First-principles data

PBEsol gives monoclinic Fe<sub>7</sub>Ni<sub>3</sub> [C2/m, no. 12] (uniaxial [001] strain of +1%) a lattice constant a of 12.88 Å, a lattice constant b of 3.406 Å, a lattice constant c of 5.047 Å, a density of 8.665 g/cm³, a mean distance to the nearest neighbour of 2.443 Å and a shortest distance from Ni to its first shell of neighbours of 2.443 Å.
SevenNet-0+D3(BJ) (machine-learned potential) gives triclinic C<sub>52</sub>H<sub>32</sub>N<sub>6</sub> [P-1, no. 2] (under 1 GPa) a lowest optical phonon at the zone centre (negative if imaginary) of 43.95 cm⁻¹.
r2SCAN gives cubic ordered Hf<sub>0.5</sub>Zr<sub>0.5</sub>Ni<sub>2</sub> [F-43m, no. 216] a formation energy of -0.42 eV per atom.
r2SCAN gives C24H12Cl4N4O2S8 [P-1] (at 6 GPa) a density of states within about 0.4 eV of the Fermi level of 0.065 states/eV per atom.
TM gives CsCdBiBr6 [P-31c] (remark: doubtful: it includes the strain energy of another functional's geometry) a formation energy of -1.22 eV per atom.
HSE06 predicts that monoclinic Sr<sub>4</sub>Mg<sub>4</sub>SnGe<sub>3</sub> [Pm, no. 6] has a calculated band gap of 0.38 eV.
M06-SX predicts that monoclinic GaAlBAs<sub>3</sub> [Cm, no. 8] (at the lattice parameters of GaAlBP<sub>3</sub>) has a calculated smallest direct gap of 1.625 eV.
r2SCAN gives Sr5B3O9F [Cm] a density of 3.948 g/cm³, a mean distance to the nearest neighbour of 1.746 Å, a lattice constant a of 8.510 Å, a lattice constant b of 16.72 Å, a lattice constant c of 3.824 Å and a β of the conventional cell of 101.6 °.
OFR2 gives cubic HfRu<sub>3</sub>C [Pm-3m, no. 221] (-0.8% biaxial strain parallel to (110)) a volume of 13.1 Å³ per atom.
B3LYP predicts that monoclinic C<sub>4</sub>H<sub>7</sub>BrClNS<sub>2</sub> [Cc, no. 9] (under 1 GPa) has a calculated band gap of 3.90 eV.
rev-vdW-DF2 predicts that monoclinic HfZrSeO<sub>5</sub> [Pm, no. 6] (remark: without LO-TO splitting) has a highest zone-center phonon frequency of 869 cm⁻¹.
HSE12s gives tetragonal TaZnAl<sub>2</sub> [I4/mmm, no. 139] a bulk modulus of 139 GPa.